At the DFT (PBE) level, GeSb2Se4 in I-4m2 (at 1.5 GPa) shows a change in volume of -2.730 %.